compound	space group	theory	result
cobalt disulphide	Pa3̄	r2SCAN meta-GGA	maximum spin polarization of the current over all directions 0.0 %; largest altermagnetic splitting between spin-up and spin-down bands 0.00 eV; average altermagnetic spin splitting 0.000 eV; E(lowest non-altermagnetic order) − E(lowest altermagnetic order) -85.2 meV per magnetic atom
Ba₃Mn₃O₇	C2/c	r2SCAN meta-GGA	maximum spin polarization of the current over all directions 0.0 %; largest altermagnetic splitting between spin-up and spin-down bands 0.00 eV; average altermagnetic spin splitting 0.000 eV; E(lowest non-altermagnetic order) − E(lowest altermagnetic order) -1.1 meV per magnetic atom
CrSe₃Th	Pnma	r2SCAN meta-GGA	maximum spin polarization of the current over all directions 0.0 %; largest altermagnetic splitting between spin-up and spin-down bands 0.00 eV; average altermagnetic spin splitting 0.000 eV; E(lowest non-altermagnetic order) − E(lowest altermagnetic order) -13.5 meV per magnetic atom
BeCo₂O₄Rb₂	P4₂/nnm	r2SCAN meta-GGA	maximum spin polarization of the current over all directions 0.0 %; largest altermagnetic splitting between spin-up and spin-down bands 0.00 eV; average altermagnetic spin splitting 0.000 eV; E(lowest non-altermagnetic order) − E(lowest altermagnetic order) -0.2 meV per magnetic atom
titanium(III) oxyfluoride	P2₁/c	r2SCAN+U	maximum spin polarization of the current over all directions 0.0 %; largest altermagnetic splitting between spin-up and spin-down bands 0.00 eV; average altermagnetic spin splitting 0.000 eV; E(lowest non-altermagnetic order) − E(lowest altermagnetic order) -19.3 meV per magnetic atom
LiCuMnS2	P2/m	r2SCAN meta-GGA	maximum spin polarization of the current over all directions 0.0 %; largest altermagnetic splitting between spin-up and spin-down bands 0.00 eV; average altermagnetic spin splitting 0.000 eV
monoclinic vanadium trioxide	-	r2SCAN+U	maximum spin polarization of the current over all directions 0.0 %; largest altermagnetic splitting between spin-up and spin-down bands 0.00 eV; average altermagnetic spin splitting 0.000 eV; E(lowest non-altermagnetic order) − E(lowest altermagnetic order) -16.0 meV per magnetic atom
F₈Pd₃	C2/m	r2SCAN meta-GGA	maximum spin polarization of the current over all directions 0.0 %; largest altermagnetic splitting between spin-up and spin-down bands 0.00 eV; average altermagnetic spin splitting 0.000 eV
AgCl₅HgNa	Cc	r2SCAN+rVV10	maximum spin polarization of the current over all directions 0.0 %; largest altermagnetic splitting between spin-up and spin-down bands 0.00 eV; average altermagnetic spin splitting 0.000 eV; E(lowest non-altermagnetic order) − E(lowest altermagnetic order) -6.5 meV per magnetic atom
Cl₆MnRb₂	Fm3̄m	r2SCAN+U+rVV10	maximum spin polarization of the current over all directions 0.0 %; largest altermagnetic splitting between spin-up and spin-down bands 0.00 eV; average altermagnetic spin splitting 0.000 eV
O₃SbV	Pnma	r2SCAN+U	maximum spin polarization of the current over all directions 0.0 %; largest altermagnetic splitting between spin-up and spin-down bands 0.00 eV; average altermagnetic spin splitting 0.000 eV; E(lowest non-altermagnetic order) − E(lowest altermagnetic order) -10.8 meV per magnetic atom
potassium hexachlorotantalate(IV)	P2₁/c	r2SCAN+rVV10	maximum spin polarization of the current over all directions 0.0 %; largest altermagnetic splitting between spin-up and spin-down bands 0.00 eV; average altermagnetic spin splitting 0.000 eV; E(lowest non-altermagnetic order) − E(lowest altermagnetic order) -3.7 meV per magnetic atom
VCl3	P-1	r2SCAN+U+rVV10	maximum spin polarization of the current over all directions 0.0 %; largest altermagnetic splitting between spin-up and spin-down bands 0.00 eV; average altermagnetic spin splitting 0.000 eV
F₆LiRu	R3̄	r2SCAN meta-GGA	maximum spin polarization of the current over all directions 0.0 %; largest altermagnetic splitting between spin-up and spin-down bands 0.00 eV; average altermagnetic spin splitting 0.000 eV
V3SeCl7	P3m1	r2SCAN+U+rVV10	maximum spin polarization of the current over all directions 0.0 %; largest altermagnetic splitting between spin-up and spin-down bands 0.00 eV; average altermagnetic spin splitting 0.000 eV
double perovskite Cs2NaFeCl6	Fm-3m	r2SCAN+U+rVV10	maximum spin polarization of the current over all directions 0.0 %; largest altermagnetic splitting between spin-up and spin-down bands 0.00 eV; average altermagnetic spin splitting 0.000 eV
vanadium(III) iodide	P1̄	r2SCAN+U+rVV10	maximum spin polarization of the current over all directions 0.0 %; largest altermagnetic splitting between spin-up and spin-down bands 0.00 eV; average altermagnetic spin splitting 0.000 eV
KO₃Ru	Fd3̄m	r2SCAN meta-GGA	maximum spin polarization of the current over all directions 0.0 %; largest altermagnetic splitting between spin-up and spin-down bands 0.00 eV; average altermagnetic spin splitting 0.000 eV; E(lowest non-altermagnetic order) − E(lowest altermagnetic order) -8.7 meV per magnetic atom
K₂MnS₂	Ibam	r2SCAN+rVV10	maximum spin polarization of the current over all directions 0.0 %; largest altermagnetic splitting between spin-up and spin-down bands 0.00 eV; average altermagnetic spin splitting 0.000 eV
F₄LiMn	P2₁/c	r2SCAN+U	maximum spin polarization of the current over all directions 0.0 %; largest altermagnetic splitting between spin-up and spin-down bands 0.00 eV; average altermagnetic spin splitting 0.000 eV; E(lowest non-altermagnetic order) − E(lowest altermagnetic order) -2.0 meV per magnetic atom
CrMn₂Te₃	P6₃22	r2SCAN+rVV10	maximum spin polarization of the current over all directions 0.0 %; largest altermagnetic splitting between spin-up and spin-down bands 0.00 eV; average altermagnetic spin splitting 0.000 eV; E(lowest non-altermagnetic order) − E(lowest altermagnetic order) -36.8 meV per magnetic atom
NbMoI8	Cc	r2SCAN+rVV10	maximum spin polarization of the current over all directions 0.0 %; largest altermagnetic splitting between spin-up and spin-down bands 0.00 eV; average altermagnetic spin splitting 0.000 eV; E(lowest non-altermagnetic order) − E(lowest altermagnetic order) -18.3 meV per magnetic atom
FeMo₂O₆	P4̄2₁m	r2SCAN+U	maximum spin polarization of the current over all directions 0.0 %; largest altermagnetic splitting between spin-up and spin-down bands 0.00 eV; average altermagnetic spin splitting 0.000 eV; E(lowest non-altermagnetic order) − E(lowest altermagnetic order) -30.2 meV per magnetic atom
Ba₂H₅Ni	I4mm	r2SCAN meta-GGA	maximum spin polarization of the current over all directions 0.0 %; largest altermagnetic splitting between spin-up and spin-down bands 0.00 eV; average altermagnetic spin splitting 0.000 eV
LaCrSe3	Pnma	r2SCAN meta-GGA	maximum spin polarization of the current over all directions 0.0 %; largest altermagnetic splitting between spin-up and spin-down bands 0.00 eV; average altermagnetic spin splitting 0.000 eV; E(lowest non-altermagnetic order) − E(lowest altermagnetic order) -1.6 meV per magnetic atom
perovskite CaO₃Rh	-	r2SCAN meta-GGA	maximum spin polarization of the current over all directions 0.0 %; largest altermagnetic splitting between spin-up and spin-down bands 0.00 eV; average altermagnetic spin splitting 0.000 eV
MnNdOSb	P4/nmm	r2SCAN meta-GGA	maximum spin polarization of the current over all directions 0.0 %; largest altermagnetic splitting between spin-up and spin-down bands 0.00 eV; average altermagnetic spin splitting 0.000 eV
CoCuF₆Rb	Cc	r2SCAN meta-GGA	maximum spin polarization of the current over all directions 0.0 %; largest altermagnetic splitting between spin-up and spin-down bands 0.00 eV; average altermagnetic spin splitting 0.000 eV
CsF₆SnV	Imma	r2SCAN+U	maximum spin polarization of the current over all directions 0.0 %; largest altermagnetic splitting between spin-up and spin-down bands 0.00 eV; average altermagnetic spin splitting 0.000 eV; E(lowest non-altermagnetic order) − E(lowest altermagnetic order) -0.4 meV per magnetic atom
perovskite HgMnO₃	-	r2SCAN+U	maximum spin polarization of the current over all directions 0.0 %; largest altermagnetic splitting between spin-up and spin-down bands 0.00 eV; average altermagnetic spin splitting 0.000 eV; E(lowest non-altermagnetic order) − E(lowest altermagnetic order) -27.4 meV per magnetic atom
orthorhombic vanadium(III) orthophosphate	Cmcm	r2SCAN+U	maximum spin polarization of the current over all directions 0.0 %; largest altermagnetic splitting between spin-up and spin-down bands 0.00 eV; average altermagnetic spin splitting 0.000 eV; E(lowest non-altermagnetic order) − E(lowest altermagnetic order) -2.2 meV per magnetic atom
AsCoO₅V	C2/c	r2SCAN+U	maximum spin polarization of the current over all directions 0.0 %; largest altermagnetic splitting between spin-up and spin-down bands 0.00 eV; average altermagnetic spin splitting 0.000 eV; E(lowest non-altermagnetic order) − E(lowest altermagnetic order) -12.4 meV per magnetic atom